Simulation summary

rev-vdW-DF2 predicts that the reaction HCOOH* → HCO* + OH* on Ru(0001) precovered with 1.9 (EtCp) per nm² (1.59 nm² cell) has a C-O bond length in the transition state (breaking bond) of 1.97 Å, a ν‡ (magnitude of the imaginary frequency, fixed slab) of 271 cm⁻¹, a q_Bader(ads) at the TS of -0.85 e and a ΔE_ZPE‡ for the forward reaction of -0.04 eV.

rev-vdW-DF2 gives the dissociation of adsorbed CO2 into adsorbed CO and O on O-precovered Mo(110) (10.7 O atoms per nm²) (1.12 nm² cell) (remark: the layer has a lower arrangement that the search missed) a C-O bond length in the transition state (breaking bond) of 1.56 Å, a ν‡ (magnitude of the imaginary frequency, fixed slab) of 351 cm⁻¹, a q_Bader(ads) at the TS of -1.05 e and a ΔE_ZPE‡ for the forward reaction of -0.03 eV.

rev-vdW-DF2 predicts that the reaction HCO* → CH* + O* on Al/Ir-terminated IrAl(110) has a C-O bond length in the transition state (breaking bond) of 1.81 Å, a ν‡ (magnitude of the imaginary frequency, fixed slab) of 472 cm⁻¹, a q_Bader(ads) at the TS of -1.33 e and a ΔE_ZPE‡ for the forward reaction of -0.07 eV.

rev-vdW-DF2 predicts that the reaction HCOOH* → HCO* + OH* on Cu(111) has a C-O bond length in the transition state (breaking bond) of 1.84 Å, a ν‡ (magnitude of the imaginary frequency, fixed slab) of 269 cm⁻¹, a q_Bader(ads) at the TS of -0.72 e and a ΔE_ZPE‡ for the forward reaction of -0.09 eV.

rev-vdW-DF2 gives breakdown of CH2OH already adsorbed on rhodium (211) into CH2* and OH* a C-O bond length in the transition state (breaking bond) of 2.40 Å, a ν‡ (magnitude of the imaginary frequency, fixed slab) of 144 cm⁻¹, a q_Bader(ads) at the TS of -0.36 e and a ΔE_ZPE‡ for the forward reaction of -0.13 eV.

rev-vdW-DF2 predicts that *CH2CO → *CH2C + *O over W(110) has a C-O bond length in the transition state (breaking bond) of 1.87 Å, a ν‡ (magnitude of the imaginary frequency, fixed slab) of 442 cm⁻¹, a q_Bader(ads) at the TS of -1.51 e and a ΔE_ZPE‡ for the forward reaction of -0.06 eV.

rev-vdW-DF2 gives *CO2 → *CO + *O over Ir(211) a C-O bond length in the transition state (breaking bond) of 1.68 Å, a ν‡ (magnitude of the imaginary frequency, fixed slab) of 374 cm⁻¹, a q_Bader(ads) at the TS of -0.72 e and a ΔE_ZPE‡ for the forward reaction of -0.03 eV.

rev-vdW-DF2 gives the elementary step CH3O* → CH3* + O* on the Si-terminated (011) surface of MnP-type RhSi (axes b < a < c) a C-O bond length in the transition state (breaking bond) of 2.10 Å, a ν‡ (magnitude of the imaginary frequency, fixed slab) of 507 cm⁻¹, a q_Bader(ads) at the TS of -1.08 e and a ΔE_ZPE‡ for the forward reaction of -0.11 eV.

rev-vdW-DF2 predicts that *CH3N(C)CH2CH(CH2)O → *CH3N(C)CH2CHCH2 + *O over Ni(111) has a C-O bond length in the transition state (breaking bond) of 1.94 Å, a ν‡ (magnitude of the imaginary frequency, fixed slab) of 420 cm⁻¹, a q_Bader(ads) at the TS of -0.97 e and a ΔE_ZPE‡ for the forward reaction of -0.06 eV.

rev-vdW-DF2 gives CH3OH* → CH3* + OH* on N/Ti-terminated TiN(100) a C-O bond length in the transition state (breaking bond) of 2.11 Å, a ν‡ (magnitude of the imaginary frequency, fixed slab) of 375 cm⁻¹, a q_Bader(ads) at the TS of -0.46 e and a ΔE_ZPE‡ for the forward reaction of -0.19 eV.

rev-vdW-DF2 gives HCHO* → CH2* + O* on Al/Co-terminated CoAl(110) a C-O bond length in the transition state (breaking bond) of 1.79 Å, a ν‡ (magnitude of the imaginary frequency, fixed slab) of 496 cm⁻¹, a q_Bader(ads) at the TS of -1.53 e and a ΔE_ZPE‡ for the forward reaction of -0.06 eV.